Calculated properties

Within LDA, Cl1 Ga2 P1 (R3m) (remark: doubtful: it includes the strain energy of another functional's geometry) is found to have a ΔHf of -0.34 eV atom⁻¹.

Within revPBE, Ga5 In1 P6 (Cm) (remark: doubtful: it includes the strain energy of another functional's geometry) is found to have a ΔHf of -0.35 eV atom⁻¹.

Within PBE, WMoO6 (P4/nmm) is found to have a ΔHf of -2.06 eV atom⁻¹.

Within PET-MAD-S 1.6 (machine-learned potential), Be2 Ge2 Pb1 (P4/nmm) is found to have a ΔHf of 0.31 eV atom⁻¹.

Ni3 Ru7 (Amm2) was studied in PBEsol (remark: doubtful: it includes the strain energy of another functional's geometry), where its ΔHf equals 0.08 eV atom⁻¹.

Rb2Y2S3O (Pm) was studied in MS2, where its ΔHf equals -2.19 eV atom⁻¹.

Within PBEsol, Ag2 H4 Pd1 (I4/mmm) is found to have a ΔHf of 0.13 eV atom⁻¹.

Within SevenNet-0 (machine-learned potential), O3 S3 Sc4 (P2/m) is found to have a ΔHf of -2.48 eV atom⁻¹.